Simulation summary

monoclinic CdGeCl4 (space group C2/m)
functional: DD-PBE0
theoretical minimum vertical band gap: 4.813 eV